Task: estimate the r²SCAN+rVV10 result for RbKIn2Br4 (P2/m).
Answer: electron band mass 0.46 mₑ

Q: What does r²SCAN+rVV10 give for C₁₇H₁₄ClN₃O₄ (C2/c)?
A: The electron band mass is 6.20 mₑ.

Q: What does r²SCAN+rVV10 give for CuC₈H₁₆S₄Br (I4)?
A: The electron band mass is 1.60 mₑ.

Q: What does r²SCAN+rVV10 give for C₃H₃NO₂S₂ (P2₁/c)?
A: The electron band mass is 8.20 mₑ.